First-principles data

[PBEsol] Li2NaS2Se2V (No. 35): electron band mass = 1.93 mₑ
[PBEsol] Mo4W5 (No. 139), at 10 GPa: mean atomic volume = 15 Å^3/atom
[SevenNet-l3i5 (machine-learned potential)] AgBiOTe (P4/nmm): bulk modulus B_0 = 67 GPa
[HSE06] AuO2Sc (No. 194), -1% biaxial strain in the (0001) plane: calculated VBM–CBM gap = 2.9 eV
[rVV10] V3Se2 (I4/mmm), on the lattice of V3Te2: calculated VBM–CBM gap = 0.0 eV
[r²SCAN] CsScTe2 (R-3m): density = 4.939 g/cm3, average nearest-neighbour interatomic distance = 3.181 Å, lattice constant a = 4.360 Å, c = 26.53 Å, mean Cs-site bond distance (CN = 6) = 3.785 Å
[HSE06] AgCuSn8 (No. 21): mean atomic volume = 25 Å^3/atom
[optPBE-vdW] Sc3AgGa2 (P4/mmm): formation enthalpy = -0.5 eV atom⁻¹
[r2SCAN+SOC] Mg2Pb3S3Se2 (R-3m): mean atomic volume = 24 Å^3/atom
[HSE06] Cd4PdSr (No. 187) (remark: without LO-TO splitting): top zone-centre optical mode = 175 cm^-1
[BEEF-vdW] O3Sr2Zn (No. 71): electron band mass = 0.39 mₑ
[r²SCAN] GaInPSb (No. 160): density = 5.112 g/cm3, average nearest-neighbour interatomic distance = 2.575 Å, lattice constant a = 4.253 Å, c = 41.97 Å, mean Ga-site bond distance (CN = 4) = 2.597 Å
[r2SCAN+D3(BJ)] BeHg3S2Se2 (No. 42): mean atomic volume = 24 Å^3/atom
[PET-OMAD-S (machine-learned potential)] CdInMgSnSr (No. 5): frequency of the highest optical mode at Γ in the computed cell = 215.0 cm^-1, SrMg2InSn–SrCd2InSn mixing energy (I4mm endmembers as reference) = -12.22 meV atom⁻¹
[r²SCAN] Cu6MoNb (No. 123): electronic DOS in a window of about ±0.2 eV centered on the Fermi energy = 0.395 states/eV per atom
[r2SCAN+rVV10] Ta3Co5 (Cmmm): calculated VBM–CBM gap = 0.0 eV